{"formula": "Mn2Pd8P", "sg": "Immm", "xc": "DFT-r2SCAN", "mean Bader basin volume (Mn) [Å³]": 11.0, "mean Bader basin volume (Pd) [Å³]": 16.4, "mean Bader basin volume (P) [Å³]": 11.9}
{"formula": "Hf2Ta4C3As3", "sg": "C2/c", "xc": "DFT-r2SCAN", "mean Bader basin volume (Hf) [Å³]": 12.0, "mean Bader basin volume (Ta) [Å³]": 12.8, "mean Bader basin volume (C) [Å³]": 12.6, "mean Bader basin volume (As) [Å³]": 20.8}
{"formula": "C₁₄H₉IN₄O₂", "sg": "P1̄, no. 2", "xc": "r²SCAN+rVV10", "mean Bader basin volume (C) [Å³]": 10.2, "mean Bader basin volume (H) [Å³]": 6.0, "mean Bader basin volume (O) [Å³]": 16.1, "mean Bader basin volume (N) [Å³]": 11.5, "mean Bader basin volume (I) [Å³]": 42.7}
{"formula": "C₂₀H₁₄O₁₀Zn", "sg": "P1̄, no. 2", "xc": "r²SCAN+rVV10", "mean Bader basin volume (Zn) [Å³]": 8.7, "mean Bader basin volume (H) [Å³]": 4.7, "mean Bader basin volume (C) [Å³]": 9.0, "mean Bader basin volume (O) [Å³]": 15.7}